Compound; Space group; Method; Mean linear CTE (300–1000 K, PBEsol) [ppm/K]; Direction-averaged linear CTE at 300 K from PBEsol [ppm/K]; PBEsol Grüneisen parameter γ at 300 K; PBEsol thermal pressure coefficient at 300 K [MPa/K]
Be3 La2 Si3 Th1; P63/mmc; PBEsol, quasi-harmonic to first order; 8.6; 7.7; 1.15; 2.13